Q: What does rev-vdW-DF2 give for monoclinic ordered In0.75Ga0.25Se0.75S0.25 [No. 8]?
A: The effective mass of electrons is 0.08 m0.

Task: estimate the DFT-r2SCAN result for rhombohedral GeO4Sc2 [No. 166] (external pressure of 3 GPa).
Answer: effective mass of electrons 0.62 m0

Q: What does mTASK give for monoclinic AgSSeY [No. 4] (external pressure of 8 GPa)?
A: The effective mass of electrons is 0.47 m0.

Task: estimate the DFT-r2SCAN result for rhombohedral BBe2HO3 [No. 167] (-1.5% (0001) biaxial strain).
Answer: effective mass of electrons 1.26 m0

Task: estimate the DFT-r2SCAN result for tetragonal AuBr4Cl2Cs2Cu [No. 139] (uniaxially strained by -2% along [100]).
Answer: effective mass of electrons 0.26 m0

Q: What does HSE06+D3 give for monoclinic C3H9BrSn [No. 11]?
A: The effective mass of electrons is 0.55 m0.

Q: What does rVV10 give for C4H6AuF6N2P [Pa-3] (-1% uniaxial strain along [110])?
A: The effective mass of electrons is 1.76 m0.

Task: estimate the DFT-r2SCAN result for orthorhombic GeN2Zn [No. 33].
Answer: effective mass of electrons 0.19 m0

Q: What does r²SCAN+D3(BJ)-ATM give for C4H6N4O3S2 [P-1] (at 1 GPa) (remark: doubtful)?
A: The effective mass of electrons is 2.81 m0.

Q: What does DFT-r2SCAN give for monoclinic Cd6S4SeTe [No. 8]?
A: The effective mass of electrons is 0.13 m0.

Task: estimate the HSE06+D3(BJ) result for monoclinic C10H6Tl2F4N4 [No. 12].
Answer: effective mass of electrons 1.93 m0

Task: estimate the DFT-r2SCAN result for Cd4SnSe5 [I-4].
Answer: effective mass of electrons 1.93 m0

Q: What does r²SCAN+rVV10 give for rhombohedral C4Cl3CoO4Si [No. 146]?
A: The effective mass of electrons is 6.66 m0.

Q: What does MS2 give for tetragonal Na2Se4SiZn [No. 82] (external pressure of 6 GPa)?
A: The effective mass of electrons is 0.23 m0.

Q: What does DFT-r2SCAN give for monoclinic CdGa4O7 [No. 15]?
A: The effective mass of electrons is 0.28 m0.

Task: estimate the r²SCAN+D3(BJ) result for monoclinic CH7P7O4 [No. 7] (+2% biaxial strain parallel to (100), zero out-of-plane strain).
Answer: effective mass of electrons 2.50 m0

Task: estimate the MS2 result for cubic ClFH8N2 [No. 216] (external pressure of 2.5 GPa).
Answer: effective mass of electrons 0.44 m0

Q: What does WC give for monoclinic O4PtSn [No. 10]?
A: The effective mass of electrons is 1.95 m0.

Q: What does DFT-r2SCAN give for Mg2CuScSe4 [I-4] (at 6 GPa) (remark: doubtful)?
A: The effective mass of electrons is 1.00 m0.

Q: What does rVV10 give for monoclinic C12H6N2O2S2 [No. 14] (external pressure of 4 GPa) (remark: doubtful)?
A: The effective mass of electrons is 1.67 m0.

Q: What does DFT-HSE06 give for orthorhombic AsAu2KO4 [No. 23]?
A: The effective mass of electrons is 0.50 m0.

Q: What does DFT-PBEsol give for NaPb4Ta3O12 [Im-3m]?
A: The effective mass of electrons is 0.26 m0.

Q: What does MS2 give for cubic GeHfMnRh [No. 216]?
A: The effective mass of electrons is 2.03 m0.

Q: What does DFT (LDA) give for C6H8N2O2 [P21/c] (remark: doubtful: it relaxed to a cell whose proportions differ from the given one's by over 8%)?
A: The effective mass of electrons is 2.72 m0.

Task: estimate the DFT-PBEsol result for cubic ordered HfRhSb0.75As0.25 [No. 215] (remark: doubtful).
Answer: effective mass of electrons 0.32 m0

Q: What does rVV10 give for triclinic C4Cl4S3 [No. 2]?
A: The effective mass of electrons is 1.84 m0.

Task: estimate the DFT (LDA) result for high-pressure clinoenstatite (MgSiO3) [C2/c] (+2% biaxial strain in the (100) plane).
Answer: effective mass of electrons 0.42 m0

Task: estimate the rVV10 result for C18H10Cl2O2S2 [P-1] (+0.75% uniaxial strain along [100]) (remark: doubtful).
Answer: effective mass of electrons 4.82 m0

Q: What does DFT (LDA) give for rhombohedral BrHSTi [No. 160]?
A: The effective mass of electrons is 1.30 m0.

Q: What does r²SCAN+rVV10 give for triclinic C10H14O4Pt [No. 2] (-0.5% (001) biaxial strain)?
A: The effective mass of electrons is 2.45 m0.

Q: What does r²SCAN+D3(BJ) give for rhombohedral CaIn2S4 [No. 160]?
A: The effective mass of electrons is 0.22 m0.

Task: estimate the DFT-PBEsol result for trigonal Cd2PbSe2Te [No. 156] (fixed Cd2HgSe2Te cell).
Answer: effective mass of electrons 0.36 m0